| crystal | symmetry | functional | absorption cross section per unit volume of a small sphere in water from 400 to 700 nm [μm²/μm³] | absorption cross section per unit volume of a small sphere in water from 700 to 1350 nm [μm²/μm³] |
|---|---|---|---|---|
| CuIn3 | P21/m | DFT (r2SCAN) | 5.2 | 1.6 |
| MgAg5Zn4 | P4/mmm | DFT (r2SCAN) | 21 | 0.69 |
| Hf2Ru5ZnB2 | P4/mbm | DFT (r2SCAN) | 10 | 6.1 |
| MgPt7In2P2 | I4/mmm | DFT (r2SCAN) | 16 | 4.5 |